Simulation summary

compound & space group & case & method & remark & result \\
\hline
C$_4$H$_{16}$Cl$_6$N$_2$Pt & Immm & [100] axis strained uniaxially by -1.6% & WC & doubtful & reciprocal of the direction-averaged inverse hole effective mass 4.751 m_e \\
NbTiCrN$_3$ & P3m1 & +0.75% isotropic strain within the (10$\bar{1}$0) plane & GGA-PBEsol & - & N(E) within ~0.2 eV of E$_F$ 0.408 states/eV per atom; DOS spin polarization near E$_F$ -6.60 %; highest spin magnetic moment among all atomic sites 1.984 Bohr magnetons; strain-induced change in total energy 1.621 meV/atom; half-trace of the in-plane stress tensor (compression negative) 3.877 GPa \\
HgAsSb & P3m1 & +2% biaxial strain parallel to (0001), zero out-of-plane strain & HSE & - & calculated electronic band gap 0.0 eV \\
Al$_{12}$Cr & Im$\bar{3}$ & - & SevenNet-l3i5 (machine-learned potential) & - & incompressibility 93 GPa \\
AgAuCl$_4$ (silver tetrachloroaurate) & C2/m & - & rev-vdW-DF2 & doubtful & reciprocal of the direction-averaged inverse hole effective mass 1.302 m_e \\
Sn$_4$Pd$_3$ & R$\bar{3}$m & - & GGA-PBEsol & - & heat of formation -0.5 eV/atom \\
K2Sb2SSe3 & P1 & at 6 GPa & HSE & - & unit-cell edge length a 5.912 Å; lattice parameter b 6.108 Å; lattice constant c 7.010 Å; density 4.892 g cm⁻³; nearest-neighbor distance averaged over all atoms 2.639 Å; minimum first-shell distance around Sb 2.405 Å \\
ordered AlAs$_{0.75}$Sb$_{0.25}$ & I$\bar{4}$2m & - & HSE & - & median energy of optical excitations 5.022 eV; energy relative to the P$\bar{4}$m2 ordering -1.389 meV/atom \\